Computed values

4H-SiC, Be_{Si}–Be_{Si}, 4H polytype, charge -1, spin 1/2, on the hexagonal site of Si and the hexagonal site of Si, about C1 symmetry, nucleus: Si with 4 C at 1.84 to 1.93 Å, 1.87 Å from the atom with the most spin / PBEsol on HSE06 geometries (remark: the isotropic part lacks core polarization) / isotropic ²⁹Si hyperfine coupling a 14.1 MHz / axial ²⁹Si hyperfine coupling b (A∥ = a + 2b) -0.62 MHz
Si, Sb_{Si}–Se_{Si}, charge 0, spin 1/2, about C3v symmetry, nucleus: Si with 3 Si at 2.33 to 2.34 Å and 1 Se at 2.42 Å, with the most spin, mean of 3 alike / r2SCAN on HSE06 geometries (remark: probably depends on the cell's size; the isotropic part lacks core polarization) / isotropic ²⁹Si hyperfine coupling a -29.9 MHz / axial ²⁹Si hyperfine coupling b (A∥ = a + 2b) -11.6 MHz
alpha-quartz SiO2, S_{O}–Cu_{i}, charge 0, spin 1/2, about C1 symmetry, nucleus: Si with 3 O at 1.63 to 1.66 Å, 1 Cu at 2.26 Å and 1 S at 2.42 Å, 2.26 Å from the atom with the most spin / r2SCAN on HSE06 geometries (remark: this charge is never the stable one; the isotropic part lacks core polarization) / isotropic ²⁹Si hyperfine coupling a -347 MHz / axial ²⁹Si hyperfine coupling b (A∥ = a + 2b) -19.7 MHz
HfSiO4 (space group I41/amd), N_{O}–Y_{Hf}, charge 0, spin 1, about Cs symmetry, nucleus: Si with 3 O at 1.58 to 1.60 Å and 1 N at 1.77 Å, 1.77 Å from the atom with the most spin / PBEsol on HSE06 geometries (remark: the isotropic part lacks core polarization) / isotropic ²⁹Si hyperfine coupling a 23.7 MHz / axial ²⁹Si hyperfine coupling b (A∥ = a + 2b) -0.32 MHz